Computed values

Within r2SCAN, the Sr–Cu complex (Sr_Hf–Cu_i) in monoclinic HfO2 [P21/c] (lowest-energy structure taken separately for each charge) (remark: the supercell may bias an open shell's anisotropy; not checked against measurements) is found to have a P_min (q = 0), lowest principal value of the elastic dipole tensor Pij (P > 0 for expansion) of 18.8 eV, an intermediate eigenvalue of the elastic dipole tensor in charge state 0 (positive for lattice expansion) of 23.1 eV and an elastic dipole tensor, max. principal value (q = 0, > 0 for expansion) of 34.3 eV.

Within r²SCAN molecular dynamics, the P PKA in GaP [F-43m] (144-atom simulation box at 0 K, 4 bonded Ga neighbours, knock-on along [0.17 -1 0.01] at 48° to the direction towards one of them, Ga atom 4.2 Å forward along the recoil axis and 1.6 Å off it) is found to have a peak kinetic energy of the most energetic secondary recoil for a primary recoil of 6.91 eV of 1.0 eV, a peak kinetic energy of the most energetic secondary recoil for a primary recoil of 9.95 eV of 1.6 eV, a peak kinetic energy of the most energetic secondary recoil for a primary recoil of 11.9 eV of 1.5 eV, a peak kinetic energy of the most energetic secondary recoil for a primary recoil of 14.3 eV of 1.5 eV, a peak kinetic energy of the most energetic secondary recoil for a primary recoil of 15.7 eV of 2.3 eV and a peak kinetic energy of the most energetic secondary recoil for a primary recoil of 17.2 eV of 1.8 eV.

Vanadium incorporated on the Si sublattice complexed with interstitial C in 4H-SiC [P63mc] (4H polytype, charge +2, spin 1/2, on the quasi-cubic site of Si, about Cs symmetry, nucleus: V with 5 C at 1.78 to 2.13 Å and 3 Si at 2.47 to 2.56 Å, part of the defect and with the most spin) was studied in r²SCAN on HSE06 geometries, where its spin density integrated over the atom's Voronoi cell equals 0.330 electrons.

The C–C complex (C_B–C_B) in h-BN (expt. lattice, q = +1, C2v) was studied in PBEsol, where its ⟨d(C–N)⟩ over 3 neighbours of the defect's second C atom equals 1.392 Å and its mean separation of one of the defect's two carbon atoms from 3 neighbouring nitrogen atoms equals 1.393 Å.

The band of the O-H stretch of OH bonded to three La (the lower in wavenumber of 2 such; one mode per cell) at the reacting site before the step O-H* + O-HfCl3* → (O)2HfCl2* + HCl (earlier: HfCl4 binds at O-H and loses Cl as HCl) on hydroxylated (0001) face of La2O3 in the hexagonal phase with an areal density of 10.0 OH per nm² (cell area 1.2 nm²) was studied in PBEsol (remark: not checked against measurements; one of several forms of this termination; rough, from few k-points), where its IR intensity per cell summed over both in-plane directions equals 46 km/mol.

The Zn–Li complex (Zn_Ga–Li_i) in GaAs (charge 0, C2v symmetry, local vibrational mode: the 3rd highest of 3) was studied in HSE06 at r²SCAN's lattice, where its vibrational wavenumber in the harmonic approximation using a cell with 64 sites and a single k point equals 348 cm-1.

The Li–vacancy complex (Li_Ga–V_O) in beta-Ga2O3 (Ga site: 4-fold O coordination, mean distance 1.84 Å, O site: 3-fold Ga coordination, mean distance 1.91 Å, net moment 1 μB (q = +1) and 0 μB (q = 0)) was studied in DD-r²SCAN (remark: the host also self-traps holes; from an extrapolated curve; such barriers missed their lab check, and real ones can be far lower), where its classical h⁺ capture barrier (CCD curve crossing, q_initial = 0) equals 0.05 eV.

Vacancy-assisted Ni migration in AlRh [Pm-3m] (on the Rh sublattice, in a pair with one Rh vacancy) was studied in optB86b-vdW on r²SCAN geometries (remark: not checked against measurements), where its vacancy–solute binding energy, positive for attraction equals 0.12 eV.